| formula | space group | case | theory | result | experimental value |
|---|---|---|---|---|---|
| CrB-type HfAl | - | - | r2SCAN+rVV10 | density 9.15 g/cm³; energy above competing phases 22 meV/atom; cohesive energy 5.67 eV/atom; states at Fermi level 0.50 per eV per atom | density = 8.97 g/cm³ (Bf type, powder, directly measured density) |
| K5Sb3 | Cmcm | - | r2SCAN+rVV10 | net magnetic moment 0.0 μB per atom | - |
| Li3P | P63/mmc | - | DFT (LDA) | net magnetic moment 0.0 μB per atom | - |
| Li2Zn3Mo4N8 | R-3m | temperature: 300 | DFT-r2SCAN | lattice thermal conductivity along c at 300 K by the Boltzmann equation in r2SCAN 1.61 W/(m K) | - |
| La4GeC4 | Cc | - | DFT-PBEsol | net magnetic moment 0.0 μB per atom | - |
| Cd2SiO4 | I4/mmm | - | DFT-HSE06 | calculated band gap 2.4 eV | - |
| MgGaO(BO3) | Pnma | temperature: 300 | DFT-r2SCAN | lattice thermal conductivity in its best direction at 300 K by the Boltzmann equation in r2SCAN 10.73 W/(m K); mean lattice thermal conductivity with one isotope of each element at 300 K by the Boltzmann equation in r2SCAN 8.20 W/(m K); share of the heat-carrying phonons' scattering that is by four-phonon collisions at 300 K by the Boltzmann equation in r2SCAN 5 %; free path beyond which half of the heat is carried at 300 K by the Boltzmann equation in r2SCAN 35.1 nm | - |
| BaSn3 | P63/mmc | - | DFT-PBE | density 6.32 g/cm³; energy above competing phases -18 meV/atom; cohesive energy 3.32 eV/atom; states at Fermi level 0.43 per eV per atom | - |
| Ca2PCl | R-3m | - | r2SCAN+rVV10 with independent particles and HSE06's gap | electronic permittivity by independent particles 5.18; spread of the onset of absorption between polarisations 0.31 eV; limiting solar efficiency of a film 500 nm thick 9.7 %; absorption coefficient at 589 nm 0.00 per μm | - |
| Ra2YNbO6 | Fm-3m | - | DFT-r2SCAN | density 7.78 g/cm³; energy above competing phases -77 meV/atom; cohesive energy 6.38 eV/atom | - |
| BaRh2 | Fd-3m | - | DFT-r2SCAN | formation energy -0.2 eV per atom | - |
| SrCaN | R3m | - | optB86b-vdW | net magnetic moment 0.0 μB per atom | - |
| Th3C2As | Fddd | - | DFT-r2SCAN | net magnetic moment 0.0 μB per atom | - |
| LaTiNbO6 | Pna21 | - | DFT-r2SCAN | net magnetic moment 0.0 μB per atom | - |
| Li2Cu | I4/mmm | - | DFT-r2SCAN | density 2.95 g/cm³; cohesive energy 2.30 eV/atom; states at Fermi level 0.36 per eV per atom | - |
| PbCl2-type BaBrCl | Pnma | - | DFT-r2SCAN | electronic permittivity 3.33 | - |
| GaAlO3 | R3c | - | DFT-r2SCAN | formation energy -2.7 eV per atom | - |
| Ba3SbBr3 | Pm-3m | - | perturbation theory for the dielectric response (r2SCAN) | electronic permittivity behind the polarons 4.59 | - |
| Ca5N | P-3m1 | - | phonons alone in PBEsol, at 300 K | mean free path of electrons at 300 K 17.2 nm | - |
| Y3Ge3Br2 | C2/m | - | r2SCAN+rVV10 | spin polarisation of the current, negative for the minority spin 0.0 %; root-mean-square Fermi velocity 3.66 10⁵ m/s; lowest plasma frequency of any direction 1.09 eV; resistivity times mean free path 46.9 10⁻¹⁶ Ω m²; resistivity times mean free path, along the best axis 26.1 10⁻¹⁶ Ω m²; resistivity times mean free path, along the worst axis 144.0 10⁻¹⁶ Ω m² | - |
| Y3PtCd5 | P-6 | - | DFT-PBEsol | calculated band gap 0.0 eV | - |
| LaTe2O5Cl | P-1 | - | r2SCAN+rVV10 | volume 18 Å³ per atom | - |
| Pa14Ni8Cu42Al | P-6 | - | DFT-r2SCAN | resistivity times mean free path 48.2 10⁻¹⁶ Ω m²; resistivity times mean free path, along the best axis 40.6 10⁻¹⁶ Ω m²; resistivity times mean free path, along the worst axis 53.2 10⁻¹⁶ Ω m²; spin polarisation of the current, negative for the minority spin 0.0 % | - |
| MgCuGa | P63/mmc | wavelength: 250, thickness: 10 | PBEsol, for the best-conducting or the mean polarisation | energy of the lowest plasmon for the best-conducting or the mean polarisation 13.47 eV | - |